HSE06 on r2SCAN geometries gives an O atom (bonded to 1 In, 1 Ga and 2 Zn; 3.07 Å from the defect) at an O vacancy (charge 0; the missing O was bonded to 2 Ga and 1 Zn; nearest metals Ga at 1.6 Å, Ga at 1.7 Å, Zn at 2.7 Å, Ga at 3.4 Å and Zn at 3.5 Å) in amorphous In-Ga-Zn oxide (In:Ga:Zn = 2:3:1) (remark: such values missed their lab check; a learned potential made the glass) an oxygen-17 quadrupolar coupling C_Q of 1.87 MHz. r2SCAN+rVV10 predicts that a shorted capacitor of polar (Pca21) HfO2 (001) between W(110) electrodes (8 cation planes thick, bcc W strained to fit the film, abrupt single-domain model, polarization counted from cubic fluorite, polarized from bottom to top, with one O moved from the film's outermost layer into the electrode at the bottom interface, one per 79 Å², neutral cell, planes counted from the interface that the polarization points away from) (remark: not checked against measurements) has a mean net Bader charge on the cations of cation layer 1 of 2.38 e, a mean net Bader charge on the cations of cation layer 2 of 2.65 e, a mean net Bader charge on the cations of cation layer 3 of 2.65 e, a mean net Bader charge on the cations of cation layer 4 of 2.65 e, a mean net Bader charge on the cations of cation layer 5 of 2.65 e and a mean net Bader charge on the cations of cation layer 6 of 2.66 e. HSE06 hybrid DFT gives interstitial Ge near the interface of HfO2/SiO2 on Si0.75Ge0.25(001) strained to Si (2.3 Å into the amorphous SiO2 from interface 4, the lower (001) face of Si0.75Ge0.25 against SiO2, bonded to 3 O at charge +2, bonded to 1 H + 1 O + 1 Si at charge 0) (remark: one site in one model; one charge is only metastable; the defect moves or rebonds away from this site; this method missed its lab check; includes rebonding) a vertical charge transition level above the Si0.75Ge0.25 VBM (charge +1 → 0) of 1.14 eV, a lattice relaxation energy following the vertical +1 → 0 transition of 1.91 eV and a ΔQ (+1/0) of 14.1 amu^½ Å. DFT (PBEsol) gives O atoms dispersed at random in the lattice interstices of trinickel aluminide (Ni3Al) (Pm-3m, no. 221) (c = 5.8/100 per lattice site, FM starting guess) (remark: any ferromagnetism of this host is weak, and may not be real) a site-averaged absolute magnetic moment of 0.11 Bohr magnetons and a largest absolute magnetic moment on any atom of 0.30 Bohr magnetons. transition-state theory on r2SCAN+rVV10 gives one Ar atom in a-GeO2 (at one cell's bottleneck, in a ring of 7 Ge and 7 O atoms, centred 2.11 Å from the nearest atom of the undisturbed glass, closest contact Ar to O 2.73 Å) (remark: not checked against measurements; a learned potential made the glass; uncertain by an order of magnitude or more; a real film may be far more permeable) a log₁₀[P/(mol m⁻¹ s⁻¹ Pa⁻¹)] (that cell, dilute gas, 25 °C) of -26.9, a log₁₀[P/(mol m⁻¹ s⁻¹ Pa⁻¹)] (that cell, dilute gas, 200 °C) of -22.2 and a log₁₀[P/(mol m⁻¹ s⁻¹ Pa⁻¹)] (that cell, dilute gas, 400 °C) of -19.7. r2SCAN meta-GGA predicts that an In atom (bonded to 5 O; 3.96 Å from the defect) at interstitial H (charge -1; as H on metal; nearest metals In at 1.8 Å, In at 1.9 Å, Zn at 2.7 Å, Zn at 3.4 Å and In at 3.4 Å) in amorphous 5:1:3 indium-gallium-zinc oxide (remark: not checked against measurements; a learned potential made the glass; usually not the lowest form at this charge; includes a lasting rearrangement of the glass; without the cell's charged background, about 0.2 eV higher per unit of positive charge; with the core hole its sign may differ) has an In 1s binding energy shift without final-state effects, relative to the In average in the defect-free film of -0.12 eV and an initial-state contribution to the In 1s binding energy shift, referenced to the same atom with no defect present of 0.05 eV. RPBE//r2SCAN+rVV10 predicts that the ligand transfer F* + SiCl2(CH3)2 → Cl* + SiFCl(CH3)2, which hands Cl to a top Li atom (originally bonded to 5 F) on (100)-oriented LiF surface (1.18 nm² slab cell) (remark: not checked against measurements; the product has a lower form) has an energy of reaction between the separated reactants and the separated products of 1.11 eV and an energy change on desorption of the gaseous product of 0.07 eV. transition-state theory with Eckart tunneling on CCSD(T)//ωB97X-D3(BJ) predicts that the gas-phase ligand exchange BBr3 + AlI3 → BBr2I + AlBrI2 (remark: not checked against measurements; overstated, as the saddle lies below the reactants; its basis overbinds saddles with such heavy atoms, so the barrier is probably too low) has a log10 of the high-pressure-limit rate constant (cm³ molecule⁻¹ s⁻¹) at 100 °C of -13.5, a log10 of the high-pressure-limit rate constant (cm³ molecule⁻¹ s⁻¹) at 200 °C of -13.9, a log10 of the high-pressure-limit rate constant (cm³ molecule⁻¹ s⁻¹) at 300 °C of -14.2 and a log10 of the high-pressure-limit rate constant (cm³ molecule⁻¹ s⁻¹) at 400 °C of -14.4. HSE06 on r2SCAN geometries predicts that InAlP2 (P-4m2) with 3.12% of the P sites occupied by Se (6.8×10²⁰ cm⁻³) (neutral dopants arranged periodically in an ordered alloy, fixed undoped r2SCAN cell, without spin-orbit interaction) (remark: not checked against measurements) has a penetration of the Fermi level into the rigid conduction band of the undoped host filled with as many electrons of 0.297 eV and a Fermi-level DOS of the undoped crystal in the rigid-band approximation (RBA) at the same electron density n of 4.6e+21 per eV per cm³. r2SCAN meta-GGA gives a Ga atom (bonded to 4 O at 1.83 to 2.01 Å) in amorphous In-Ga-Zn oxide (In:Ga:Zn = 1:4:1) (defect-free, quenched sample 7) (remark: such values missed their lab check; a learned potential made the glass; the sign means little, as η is near 1) a gallium-71 quadrupolar coupling C_Q of 25.4 MHz and an asymmetry parameter η of the electric field gradient tensor of 0.91. PBEsol ΔSCF on r2SCAN geometries predicts that Mg on Zr's site next to Y on Zr's site in monoclinic ZrO2 (P21/c) (charge -1, atom: Y with 7 O at 2.18 to 2.86 Å, part of the defect) (remark: such values missed their lab check, which had only other elements) has a ΔE_B(Y 3d) relative to Y_Zr (q = -1) of 0.28 eV. r2SCAN+rVV10 predicts that a C atom (in C11H24HfN3, which has no bond to the surface; bonded to 3 H and N; one of 6 alike) of reacted HfCp(NMe2)3 (turned into C11H24HfN3 (with H from the slab, with no bond to the surface)) on TiN(111) with a mixed O/OH termination (O:OH = 2:1) filling all sites of the next N layer (adsorbed at a surface density of 0.62 × 10¹⁴ per cm²) (remark: an idealized termination; other products may be lower) has an internuclear distance of the carbon-hydrogen bond of 1.09 angstrom, an internuclear distance of the carbon-nitrogen bond of 1.49 angstrom and a vertical position with respect to the top non-H surface atom prior to adsorption of 2.8 angstrom. HSE06 hybrid DFT gives a vacant Si site near the boundary between Si2N2O and a Si(001) substrate (Si side of interface 1, 5.2 Å in, site bound to 4 Si) (remark: one site in one model) a total spin moment in charge state -1 of 1 Bohr magnetons, a shortest Si–Si internuclear distance across the vacancy with defect charge q = -1 of 2.63 angstrom and a Hirshfeld spin moment of the Si atom carrying the most spin, charge state -1 of 0.22 Bohr magnetons. r2SCAN meta-GGA predicts that an In atom (bonded to 6 O; 2.57 Å from the defect) at interstitial H (charge +1; as a hydroxyl; nearest metals Zn at 2.5 Å, In at 2.6 Å, In at 2.6 Å, In at 3.0 Å and Zn at 3.2 Å) in amorphous In-Zn mixed oxide with a molar In-to-Zn ratio of 5:1 (remark: not checked against measurements; a learned potential made the glass; without the cell's charged background, about 0.2 eV higher per unit of positive charge; with the core hole its sign may differ) has an In 1s binding energy shift without final-state effects, relative to the In average in the defect-free film of -0.42 eV and an initial-state contribution to the In 1s binding energy shift, referenced to the same atom with no defect present of 0.31 eV. LAK on r2SCAN geometries predicts that an O atom (bonded to 4 Zn; 3.02 Å from the defect) at an O vacancy (charge 0; the missing O was bonded to 1 Ga and 2 Zn; nearest metals Ga at 1.5 Å, Zn at 1.5 Å, Zn at 2.2 Å, Zn at 3.2 Å and Zn at 3.6 Å) in amorphous Ga-Zn mixed oxide with a molar Ga-to-Zn ratio of 1:5 (remark: such values missed their lab check; a learned potential made the glass) has an oxygen-17 quadrupolar coupling C_Q of 3.59 MHz. LAK on r2SCAN geometries predicts that an O atom (bonded to 1 In and 2 Ga; 3.00 Å from the defect) at an O vacancy (charge 0; the missing O was bonded to 2 Ga and 1 Zn; nearest metals Ga at 1.5 Å, Ga at 1.6 Å, Zn at 1.9 Å, Ga at 3.5 Å and Zn at 3.5 Å) in amorphous 1:3:2 indium-gallium-zinc oxide (remark: such values missed their lab check; a learned potential made the glass) has an oxygen-17 quadrupolar coupling C_Q of 5.22 MHz. r2SCAN meta-GGA predicts that O_i in hafnium diboride (HfB2) (P6/mmm, no. 191) (1 bar O2 atmosphere, in the absence of compound formation) (remark: not checked against measurements) has a log10 of the equilibrium concentration of dissolved O in atoms per host atom at 100 °C of -30.8, a log10 of the equilibrium concentration of dissolved O in atoms per host atom at 400 °C of -19.3 and a log10 of the equilibrium concentration of dissolved O in atoms per host atom at 800 °C of -14.0. rev-vdW-DF2 gives an ordered monolayer of the aminosilane C22H49NSi (O-H* + R-SiMe2(NMe2) → O-SiMe2R* + HNMe2, R = octadecyl) on α-quartz SiO2(10-10) with 7.6 vicinal silanols per nm² (molecular coverage 2.55 nm⁻², 2 per periodic cell) (remark: this kind of calculation missed its lab check; such tilts were far too large) a mean tilt angle θ of the tails relative to the surface normal of 62 degrees. ωB97M-V/SMD//B3LYP-D4 gives germanium Ge-Ge bond oxidation (aqueous, oxidizer H2SO5, cluster model Ge(GeH3)(OH)2-GeH3) (multi-step oxidation pathway, 3 extra explicit waters, 1 mol L⁻¹ pre-associated etchant) (remark: this method missed its lab check; probably too high, as this functional overestimates saddles with a long O-O bond) an electronic energy of the second transition state relative to the separated reactants (2 Ge-O bonds form, Ge-Ge breaks, O-O breaks and 2 H transfers) of 50.2 kJ/mol. LAK on r2SCAN geometries gives an O atom (neighbours Zn at 2.03 Å (which has 5 O), In at 2.08 Å (6 O), Zn at 2.08 Å (4 O), In at 2.10 Å (4 O); 3.17 Å from the defect) at an O vacancy holding one H (charge -1; as H on metal; the missing O was bonded to 1 In, 1 Ga and 1 Zn; nearest metals Ga at 1.5 Å, In at 1.9 Å, Zn at 2.4 Å, Ga at 3.4 Å and Ga at 3.6 Å) in amorphous 2:1:1 indium-gallium-zinc oxide (remark: such values missed their lab check; a learned potential made the glass; it may ionize in a larger cell; metals trap two of the electrons, and in HSE06 such forms are almost never as stable as charge +1; the sign means little, as η is near 1) an oxygen-17 quadrupolar coupling C_Q of -2.46 MHz and an asymmetry parameter η of the electric field gradient tensor of 0.81. HSE06 hybrid DFT predicts that a Si vacancy with added 3 H near the interface of pseudomorphic Si0.5Ge0.5 on Si(001) (3.4 Å on the silicon side of interface no. 1) (remark: one site in one model; this method missed its lab check) has a 29Si isotropic hyperfine interaction at the main spin-bearing atom, charge state 0 of -280.6 MHz. DD-RSH-CAM gives Er_Ti in cubic strontium titanate (Pm-3m, no. 221) (remark: set by a bond between the host's own atoms, which hardly bind the guest; this method missed its lab check; 4f levels left out) a (-/+) level relative to the valence band maximum of 1.11 eV and a (-/+) level's depth below the conduction band minimum of 3.16 eV. PBEsol ΔSCF on r2SCAN+rVV10 geometries gives a surface Hf atom (bonded to 6 O and N, and to F of the adsorbate; 1.4 Å below the adsorbate-free surface's top heavy atom) beside reacted XeF2 (split into Xe (with no bond to the surface) and 2 × F (on Hf)) on amino-functionalized (001) facet of monoclinic-phase HfO2, carrying 3.8 NH2 bridges and 3.8 OH bridges per nm² (adsorbed at a surface density of 0.95 × 10¹⁴ per cm²) (remark: its lab check passed, but had no case like this; the surface is metastable, as it has a lower form; other products may be lower; less sure for a transition metal in a compound) a XPS chemical shift of Hf 4f7/2 from the substrate component of 0.21 eV. PBEsol (partly with r2SCAN force constants) + T-matrix and Boltzmann transport predicts that Mo on In's site in zinc-blende InAs (F-43m) (charge +1, 2 unpaired electrons, no free-carrier scattering, 1e20 defects/cm³) (remark: the same calculation in r2SCAN missed its lab check on dopants that give free carriers; leaves out scattering by the defect's spin or reorientation; the host's gap nearly or wholly closes in this functional) has an average mass-only phonon-defect scattering rate at 0.5 THz of 0.0021 ns⁻¹, an average mass-only phonon-defect scattering rate at 1 THz of 0.069 ns⁻¹, an average mass-only phonon-defect scattering rate at 1.5 THz of 1.6 ns⁻¹ and an average mass-only phonon-defect scattering rate at 2 THz of 1.9 ns⁻¹. r2SCAN+rVV10 predicts that hexagonal La2O3(0001) + 5.8 HF/nm² (adsorbed on the bare surface) (1.20 nm² slab cell) (remark: a rebuilt layer, which a real surface needn't reach; from a provisional projection) has a mean ICOHP per H-O bond, added H with 1 O neighbors of -9.40 eV and an average H–O ICOBI of added H atoms coordinated to 1 O of 0.84. harmonic transition-state theory on r2SCAN+rVV10//rev-vdW-DF2 predicts that the reaction Si2Cl6* → SiCl2SiCl3* + Cl* on Co/Si-terminated CoSi(100) precovered with 2.6 CH2CHCH2 per nm² (1.17 nm² cell) (remark: the same calculation in rev-vdW-DF2 missed its lab check on clean surfaces' barriers; it may split as it lands; the slab's lower magnetic state isn't used; may be too fast, as any rise to the separated fragments isn't counted) has a log10 of the forward rate constant in s⁻¹ at 200 °C of 9.4, a log10 of the forward rate constant in s⁻¹ at 300 °C of 10.0 and a log10 of the forward rate constant in s⁻¹ at 400 °C of 10.4. G₀W₀@r2SCAN + r2SCAN+rVV10 relaxation energies gives interstitial Au in Al2SbAs (P-4m2) (an ordered alloy) (remark: a lower state may be missing; spin-orbit coupling matters here, and is left out; less sure for a partly filled d or f shell; not converged with the cell's size; not checked against measurements) a (-/+) level relative to the valence band maximum of 1.16 eV. HSE06 hybrid DFT gives the P_C–Cl_C pair in 4H-silicon carbide (4H polytype, charge -1, spin 1/2, on the hexagonal site of C and the quasi-cubic site of C, about C1 symmetry, nucleus: C with 4 Si at 1.83 to 1.89 Å, 1.83 Å from the atom with the most spin) (remark: probably depends on the cell's size) a carbon-13 contact hyperfine coupling of 29.6 MHz, an anisotropic ¹³C HFC A_aniso (A∥ = A_iso + 2A_aniso) of 1.90 MHz, a local spin population from Voronoi analysis of 0.030 electrons, a site-projected net spin of s character (PAW sphere) of 0.004 electrons and a p contribution to the site's PAW-sphere spin magnetisation of 0.005 electrons. r2SCAN+rVV10//rev-vdW-DF2 predicts that the reaction Al(CH3)(Cp)* → Al(Cp)* + CH3* on Al-terminated Ni2Al3(10-11) (remark: the same calculation in rev-vdW-DF2 missed its lab check; the barrier may be too low, as DFT didn't follow the whole path) has an E_a from the adsorbed reactant of 0.44 eV. PBEsol on HSE06 geometries gives the Ti_Al–Ca_Al pair in wurtzite aluminum nitride (P63mc, no. 186) (Q = -1, S = 1/2, point group ~Cs) a N↑ − N↓ summed over all Al atoms of 0.09 electrons, a N↑ − N↓ summed over all Ca atoms of 0.01 electrons, a N↑ − N↓ summed over all N atoms of 0.11 electrons and a N↑ − N↓ summed over all Ti atoms of 0.79 electrons. LAK on r2SCAN geometries predicts that an In atom (bonded to 5 O; to 6 O without the defect; 2.61 Å from the defect) at an O vacancy (charge +2; the missing O was bonded to 3 In and 1 Zn; nearest metals In at 2.3 Å, In at 2.3 Å, In at 2.6 Å, Zn at 2.7 Å and In at 3.3 Å) in amorphous In-Zn mixed oxide with a molar In-to-Zn ratio of 2:1 (remark: such values missed their lab check, which had only other elements; a learned potential made the glass; includes a lasting rearrangement of the glass) has a ¹¹⁵In nuclear quadrupole coupling constant (C_Q) of 286 MHz. r2SCAN meta-GGA predicts that an O atom (bonded to 2 Ga and 1 Zn; to 2 Ga without the defect; 3.46 Å from the defect) at an O vacancy holding one H (charge -1; as H on metal; the missing O was bonded to 2 Ga and 1 Zn; nearest metals Ga at 1.8 Å, Ga at 1.9 Å, Ga at 3.1 Å, Ga at 3.1 Å and Zn at 3.3 Å) in amorphous Ga-Zn mixed oxide with a molar Ga-to-Zn ratio of 2:1 (remark: such values missed their lab check; a learned potential made the glass; metals trap two of the electrons) has an oxygen-17 quadrupolar coupling C_Q of 5.76 MHz and an asymmetry parameter η of the electric field gradient tensor of 0.15.